1. AlN (aluminum nitride), Ag_Al, defect charge +1, spin magnetic moment 3 μ_B: r2SCAN d_Ag–N (4 nearest N) 2.12 angstrom, k_stretch(Ag–N) for the 4 nearest N atoms 5.2 eV/Å²